Computed values

Compound & Space group & Case & Theory & Remark & Result \\
\hline
orthorhombic intermetallic Mg2Pd3Cu3 & No. 47 & Ag substituting for Cu (Ag_Cu) (next to 4 Cu, 4 Mg and 4 Pd), substitution level 1/12 & r²SCAN+SOC & - & density of states within about 0.4 eV of the Fermi level 0.234 states/eV per atom \\
monoclinic FeCaO2Cl (100) & No. 12 & film thickness 4.7 Å & DFT-HSE06 & not the ground state; doubtful & electron affinity 4.86 eV \\
orthorhombic ZnCd3S3Se & No. 38 & Au substituting for Cd (Au_Cd) (next to 2 S and 2 Se), substitution level 1/12 & DFT-PBEsol & - & net spin moment of the cell 0.974 μB; largest spin moment on one atom 0.156 μB \\
orthorhombic intermetallic HfGaTl2 & No. 69 & - & DFT-r2SCAN & - & volume 21.6 Å³ per atom \\
hexagonal intermetallic CaAu2In (10-10) & No. 194 & film thickness 8.1 Å & DFT-r2SCAN & - & surface energy 1.01 J/m² \\
monoclinic intermetallic Co3Ag2Cu3 & No. 8 & - & DFT-HSE06 & doubtful: the cells may be in different spin or electronic states, so their differences needn't come from the stated change & density of states within about 0.4 eV of the Fermi level 0.289 states/eV per atom; spin polarisation near the Fermi level -25.52 %; largest spin moment on one atom 2.338 μB \\
monoclinic Zr3SSe3Te2 & No. 8 & - & v2-sregTM & - & density of states within about 0.4 eV of the Fermi level 0.161 states/eV per atom \\
hexagonal intermetallic Ca5Mg & No. 187 & neutral vacant Ca site (Va_Ca) (site 2 of 3), 24-atom simulation cell, Mg-rich chemical potentials & r²SCAN+D3(BJ) & - & defect formation energy 0.72 eV \\
trigonal titanium copper germanide (Ti3Cu4Ge2) & No. 157 & neutral Ge antisite on the Cu site (Ge_Cu) (12-fold site), 27-atom simulation cell, with respect to the elemental phases & r²SCAN+rVV10 & - & defect formation energy 0.28 eV \\
intermetallic RuCo4Al5 & - & (101) slab, film thickness ~11 Å, {510}-oriented with respect to the parent cubic axes, Ti in place of the outermost Al & DFT-PBEsol & - & net moment 0.15 μB per atom \\
tetragonal scandium niobium silicide (ScNbSi) & No. 139 & - & mBEEF & - & density of states within about 0.2 eV of the Fermi level 1.005 states/eV per atom \\
monoclinic Sc6PTe3Se2 & No. 12 & Mo substituting for Sc (Mo_Sc) (site 2 of 2), substitution level 1/18 & DFT-PBEsol & - & substitution energy 3.46 eV \\